Crystal	Symmetry	System	Theory	Remark	Result
Ag3As2O8	P-1	neutral Ag vacancy (5-fold site), 26-atom cell	DFT-PBEsol	-	electronic density of states near the Fermi level (within about 0.4 eV) 0.289 states/eV per atom
Sc2FeC2	C2/m	Mn substituting for Fe, 1 in 6	DFT-PBEsol	-	electronic density of states near the Fermi level (within about 0.4 eV) 0.599 states/eV per atom; spin polarization around the Fermi energy 7.56 %; net spin magnetisation per cell 2.493 μ_B; maximum local spin moment 0.578 μ_B
antifluorite Li2S	Fm-3m	neutral S vacancy, 48-atom cell, S-rich	DFT-r2SCAN	-	formation enthalpy 5.32 eV
ZrNiCuAl	F-43m	-	DFT-r2SCAN	-	atomic volume 14.5 Å^3/atom
Nb4N5	I4/m	(100) facet, film 10.2 angstroms in thickness	DFT-r2SCAN	-	WF 3.00 eV
GeTe	R-3m	atomically thin sheet, 1-layer	r²SCAN+rVV10	-	cleaving energy 0.28 J m⁻²
CaAu2In2	I4/mmm	-	DFT-PBEsol	-	formation enthalpy -0.49 eV/atom
NaLiBe2P2	P-3m1	(11-20) facet, film 7.3 angstroms in thickness	DFT-HSE06	-	IP 5.05 eV
Co4Ni8Cu	C2/m	(100) facet, film 11.6 angstroms in thickness	DFT-r2SCAN	-	electronic density of states near the Fermi level (within about 0.2 eV) 0.963 states/eV per atom; spin polarization around the Fermi energy -69.55 %; maximum local spin moment 2.135 μ_B
Bi2O2Se	I4/mmm	Ga_Bi defect, x_Ga = 25%	DFT-HSE06	-	calculated widest DOS gap near the Fermi level EF 1.456 eV; calculated occupied-unoccupied gap 1.456 eV
LaAgCuGe2	I-4m2	(100) facet, film 4.3 angstroms in thickness	DFT-PBEsol	-	surface energy per unit area 1.25 J m⁻²
GaAl2BN4	I-4	-	PET-MAD-S 1.6+D3(BJ) (machine-learned potential)	-	atomic volume 9.3 Å^3/atom
KIBr6	C2/m	Cs_K defect, sublattice concentration 1/4	PET-OMAD-S (machine-learned potential)	-	substitutional energy -0.26 eV
Co3Cu2	R-3m	(10-11) facet, film 6.4 angstroms in thickness	DFT-r2SCAN	-	WF 4.52 eV
In4GeS3	Pmmn	(001) surface, 8.5 Å film	optPBE-vdW	doubtful: it includes the strain energy of another functional's geometry	surface energy per unit area 0.32 J m⁻²
Ca3Pd9B2Ge	P-3	Cd_Ca defect (12-fold site), sublattice concentration 1/9	HSE03	-	electronic density of states near the Fermi level (within about 0.4 eV) 0.294 states/eV per atom